{"compound": "adsorption structure of CH2F2 on bare, non-hydroxylated m-HfO2(-111)", "system": "coverage 0.76 per nm², intact", "method": "r²SCAN+rVV10", "shortest bond from adsorbate F to surface Hf [angstrom]": 2.47, "maximum change in C–F bond length upon adsorption [angstrom]": 0.027, "maximum change in C–H bond length upon adsorption [angstrom]": -0.005}